First-principles data

At the DFT (PBEsol) level, an Au-on-Pt substitution (Au<sub>Pt</sub>) (site 2 of 5) in Sn<sub>3</sub>GaPt<sub>12</sub> (space group P4/mmm) (sublattice concentration 1/24) shows a substitution energy E<sub>sub</sub> of 0.67 eV.
At the r2SCAN+rVV10 level, an As-on-N substitution (As<sub>N</sub>) (6-fold site) in Hf<sub>3</sub>SrN<sub>4</sub> (space group P6<sub>3</sub>/mmc) (sublattice concentration 1/24) shows a DOS within ~0.4 eV of E<sub>F</sub> of 0.221 states/eV per atom.
At the DFT (r2SCAN) level, In<sub>5</sub>Y<sub>4</sub>Sr (space group P4/mmm) shows a calculated E<sub>g</sub> of 0.00 eV.
According to vdW-DF2, the (11-20) surface of In4P2AsSb (space group P3m1) (10.7 Å film) (remark: doubtful: it includes the strain energy of another functional's geometry) has an E<sub>surf</sub> of 0.36 J/m2.